DFT results

Within r2SCAN-D4//ωB97X-D3(BJ), the entrance-channel complex of the gas-phase RuF5 + H2O2 → Ru(OOH)F4 + HF protolysis (2S + 1 = 4) (remark: not checked against measurements) is found to have a relative enthalpy at 298 K (vs. separated reactants) of -15.4 kJ mol⁻¹. an intermediate in the gas-phase ligand-exchange reaction RuHCl(CO)3 + BH3 → RuH2(CO)3 + BH2Cl (S = 0, new bonds formed and old bonds not yet broken) was studied in PBE0-D3(BJ)//ωB97X-D3(BJ) (remark: not checked against measurements), where its relative enthalpy at 298 K (vs. separated reactants) equals -160.4 kJ mol⁻¹. Within PBE0-D3(BJ)//ωB97X-D3(BJ), the reactant complex of the gas-phase protolysis TaHCp2Cl2 + HCl → TaCp2Cl3 + H2 (singlet state) (remark: not checked against measurements) is found to have a relative enthalpy at 298 K (vs. separated reactants) of -39.5 kJ mol⁻¹. the product complex of the gas-phase protolysis Ru(MeCp)2 + HI → Ru(MeCp)I + MeCpH (singlet; MeCpH: 1-methylcyclopentadiene) was studied in ωB97M-V//ωB97X-D3(BJ) (remark: not checked against measurements), where its relative enthalpy at 298 K (vs. separated reactants) equals 13.5 kJ mol⁻¹. Within PW6B95-D3(BJ)//ωB97X-D3(BJ), the reactant complex of the gas-phase protolysis Ir(hfac)(CO)2 + N2H4 → Ir(NH2NH)(CO)2 + Hhfac (singlet; Hhfac: hexafluoroacetylacetone (enol), hfac: hexafluoroacetylacetonate) (remark: not checked against measurements) is found to have a relative enthalpy at 298 K (vs. separated reactants) of -27.6 kJ mol⁻¹. the entrance-channel complex of the gas-phase Ru(NH2)2F3 + NH3 → Ru(NH2)3F2 + HF protolysis (multiplicity: doublet) was studied in r2SCAN-D4//ωB97X-D3(BJ) (remark: not checked against measurements), where its relative enthalpy at 298 K (vs. separated reactants) equals -63.9 kJ mol⁻¹. an intermediate of the gas-phase ligand exchange Ti(N(CH3)2)4 + SiH2Cl2 → TiH(N(CH3)2)3 + SiHCl2N(CH3)2 (singlet, with both the old and the new bonds) was studied in PBE0-D3(BJ)//ωB97X-D3(BJ) (remark: not checked against measurements), where its relative enthalpy at 298 K (vs. separated reactants) equals -18.5 kJ mol⁻¹. an intermediate in the gas-phase ligand-exchange reaction MoH(O)2Cl + BH3 → MoH2(O)2 + BH2Cl (singlet, whose only reacting bonds are the old Mo-Cl and the new Mo-H, off the path) was studied in r2SCAN-D4//ωB97X-D3(BJ) (remark: not checked against measurements), where its relative enthalpy at 298 K (vs. separated reactants) equals -144.6 kJ mol⁻¹. Within PBE0-D3(BJ)//ωB97X-D3(BJ), the product complex of the gas-phase ligand exchange Hf(N(CH3)2)4 + Si2H6 → HfH(N(CH3)2)3 + CH3N(CH3)SiH2SiH3 (singlet state) (remark: not checked against measurements) is found to have a relative enthalpy at 298 K (vs. separated reactants) of -3.6 kJ mol⁻¹. Within r2SCAN-D4//ωB97X-D3(BJ) (ωB97X-V for some structures), the product complex of the gas-phase ligand exchange Mo(N(CH3)2)4 + AlCl3 → Mo(N(CH3)2)3Cl + Al(N(CH3)2)Cl2 (singlet state) (remark: not checked against measurements; spin-contaminated) is found to have a relative enthalpy at 298 K (vs. separated reactants) of -174.4 kJ mol⁻¹. the reactant complex of the gas-phase ligand exchange RuF5 + Al(C2H5)3 → Ru(C2H5)F4 + Al(C2H5)2F (quartet) was studied in PBE0-D3(BJ)//ωB97X-D3(BJ) (remark: not checked against measurements), where its relative enthalpy at 298 K (vs. separated reactants) equals -247.0 kJ mol⁻¹. the product complex of the gas-phase protolysis Rh(cod)Cp + HBr → Rh(cod)Br + CpH (singlet; cod: 1,5-cyclooctadiene) was studied in PBE0-D3(BJ)//ωB97X-D3(BJ) (remark: not checked against measurements), where its relative enthalpy at 298 K (vs. separated reactants) equals -23.8 kJ mol⁻¹. Within ωB97M-V//ωB97X-D3(BJ), an intermediate local minimum on the potential energy surface of the gas-phase protolysis PtF6 + CH3CH2OH → Pt(CH3CH2O)F5 + HF (triplet, whose only reacting bonds are the old Pt-F and the new H-F) (remark: not checked against measurements; strong spin-orbit coupling is left out) is found to have a relative enthalpy at 298 K (vs. separated reactants) of -74.3 kJ mol⁻¹. Within r2SCAN-D4//ωB97X-D3(BJ), the Ir(CH3)2F4···Al(CH3)2F product complex formed by gas-phase ligand exchange between Ir(CH3)F5 and Al(CH3)3 (2S + 1 = 4) (remark: not checked against measurements; strong spin-orbit coupling is left out) is found to have a relative enthalpy at 298 K (vs. separated reactants) of -410.2 kJ mol⁻¹. Within ωB97M-V//ωB97X-D3(BJ), the entrance-channel complex of the gas-phase ScCl3 + CH3SH → Sc(CH3S)Cl2 + HCl protolysis (singlet state) (remark: not checked against measurements) is found to have a relative enthalpy at 298 K (vs. separated reactants) of -109.2 kJ mol⁻¹. Within PW6B95-D3(BJ)//ωB97X-D3(BJ), the product complex of the gas-phase protolysis Rh(EtCp)(chd) + HI → Rh(chd)I + EtCpH (singlet; EtCpH: 1-ethylcyclopentadiene, chd: 1,3-cyclohexadiene) (remark: not checked against measurements) is found to have a relative enthalpy at 298 K (vs. separated reactants) of -49.6 kJ mol⁻¹. the reactant complex of the gas-phase protolysis NbH3Cp2 + HCOOH → NbH2(HCOO)Cp2 + H2 (singlet state) was studied in PBE0-D3(BJ)//ωB97X-D3(BJ) (remark: not checked against measurements), where its relative enthalpy at 298 K (vs. separated reactants) equals -39.2 kJ mol⁻¹. Within ωB97M-V//ωB97X-D3(BJ), the initial complex formed between W(CO)5 and HBr in the gas phase before the oxidative-addition step that yields WHBr(CO)5 (singlet state) (remark: not checked against measurements) is found to have a relative enthalpy at 298 K (vs. separated reactants) of -68.1 kJ mol⁻¹. Within PBE0-D3(BJ)//ωB97X-D3(BJ), an intermediate of the gas-phase reaction HfCl4 + Si(OH)3(Si(OH)3) → Hf(Si(OH)3)Cl3 + SiCl(OH)3 (singlet, whose only reacting bonds are the old Si-Si and the new Si-Cl, off the path; second reactant: a molecular model of an oxygen vacancy, which is an Si-Si bond; surface modeled: silica) (remark: not checked against measurements) is found to have a relative enthalpy at 298 K (vs. separated reactants) of -96.8 kJ mol⁻¹. the reactant complex of the gas-phase silylation Sc(N(CH3)2)3 + Si2H6 → Sc(N(CH3)2)2(SiH3) + SiH3N(CH3)2 (singlet state) was studied in PBE0-D3(BJ)//ωB97X-D3(BJ) (remark: not checked against measurements), where its relative enthalpy at 298 K (vs. separated reactants) equals -39.5 kJ mol⁻¹. an oxidative-addition intermediate for Ni(CO)3(g) + PH3(g) → NiH(PH2)(CO)3(g) (S = 0, new bonds formed and old bonds not yet broken) was studied in r2SCAN-D4//ωB97X-D3(BJ) (remark: not checked against measurements), where its relative enthalpy at 298 K (vs. separated reactants) equals -33.5 kJ mol⁻¹. the product complex of the gas-phase ligand exchange TiCpCl3 + AlH3 → TiHCl3 + AlH2Cp (singlet state) was studied in PBE0-D3(BJ)//ωB97X-D3(BJ) (remark: not checked against measurements), where its relative enthalpy at 298 K (vs. separated reactants) equals -5.9 kJ mol⁻¹. the complex of Ga(C2H5)3 with atomic oxygen that precedes the gas-phase abstraction yielding Ga(CH3CH)(C2H5)2 and OH (total spin 1) was studied in r2SCAN-D4//ωB97X-D3(BJ) (remark: not checked against measurements), where its relative enthalpy at 298 K (vs. separated reactants) equals -189.8 kJ mol⁻¹. the reactant complex of the gas-phase oxidative addition NiCl2 + H2S → NiH(SH)Cl2 (triplet) was studied in PBE0-D3(BJ)//ωB97X-D3(BJ) (remark: not checked against measurements), where its relative enthalpy at 298 K (vs. separated reactants) equals -74.6 kJ mol⁻¹. the reactant complex of the gas-phase ligand exchange SiH(N(CH3)2)3 + Zn(C2H5)2 → SiH(CH2CH3)(N(CH3)2)2 + Zn(N(CH3)2)(C2H5) (singlet) was studied in PBE0-D3(BJ)//ωB97X-D3(BJ) (remark: not checked against measurements), where its relative enthalpy at 298 K (vs. separated reactants) equals -36.3 kJ mol⁻¹. Within PBE0-D3(BJ)//ωB97X-D3(BJ), the reactant complex of the gas-phase reaction Ru(C2H5)Cp(CO)2 + Si(OH)2(OSiH3)2 → Ru(OSi(OH)(OSiH3)2)Cp(CO)2 + C2H6 (singlet; second reactant: a molecular model of a geminal silanol; surface modeled: silica) (remark: not checked against measurements) is found to have a relative enthalpy at 298 K (vs. separated reactants) of -26.1 kJ mol⁻¹. Within PBE0-D3(BJ)//ωB97X-D3(BJ), the reactant complex of the gas-phase ligand exchange BH(CH3)2 + BH3 → BH2CH3 + BH2CH3 (singlet state) (remark: not checked against measurements) is found to have a relative enthalpy at 298 K (vs. separated reactants) of -158.8 kJ mol⁻¹. Within r2SCAN-D4//ωB97X-D3(BJ), the entrance-channel complex of the gas-phase InHF2 + AlH3 → InH2F + AlH2F exchange reaction (singlet state) (remark: not checked against measurements) is found to have a relative enthalpy at 298 K (vs. separated reactants) of -77.6 kJ mol⁻¹. the product complex of the gas-phase ligand exchange Al(N(CH3)2)3 + Si2H6 → AlH(N(CH3)2)2 + CH3N(CH3)SiH2SiH3 (singlet state) was studied in PBE0-D3(BJ)//ωB97X-D3(BJ) (remark: not checked against measurements), where its relative enthalpy at 298 K (vs. separated reactants) equals -57.3 kJ mol⁻¹. Within PW6B95-D3(BJ)//ωB97X-D3(BJ), the reactant complex of the gas-phase protolysis Co(tmeda)Cl2 + CH3CH(CH3)OH → Co(CH3CH(CH3)O)(tmeda)Cl + HCl (quartet; tmeda: tetramethylethylenediamine) (remark: not checked against measurements) is found to have a relative enthalpy at 298 K (vs. separated reactants) of -52.7 kJ mol⁻¹. the product complex for the gas-phase abstraction reaction CoCl2 + SiCl3 → CoCl + SiCl4 (total spin 1) was studied in PBE0-D3(BJ)//ωB97X-D3(BJ) (remark: not checked against measurements), where its relative enthalpy at 298 K (vs. separated reactants) equals -128.3 kJ mol⁻¹. Within r2SCAN-D4//ωB97X-D3(BJ), the initial complex formed between Ru(CH2CHCH2)2 and Si2H6 in the gas phase before the oxidative-addition step that yields Ru(CH2CHCH2)2(SiH3)2 (singlet state) (remark: not checked against measurements) is found to have a relative enthalpy at 298 K (vs. separated reactants) of -144.0 kJ mol⁻¹.